Crystal, Case, Functional, Remark, log10 of the forward rate constant in s⁻¹ at 200 °C, log10 of the forward rate constant in s⁻¹ at 300 °C, log10 of the forward rate constant in s⁻¹ at 400 °C
the reaction SiH2OC(CF3)(CHC(CF3)(O))* → hfac* + SiH2* on Rh(100), hfac: hexafluoroacetylacetonate, harmonic transition-state theory on r2SCAN+rVV10//rev-vdW-DF2, the same calculation in rev-vdW-DF2 missed its lab check on barriers; the saddle is mainly another motion than the bond's breaking; a reactant or product has no intact minimum; further bonds break past the saddle, 12.5, 12.5, 12.5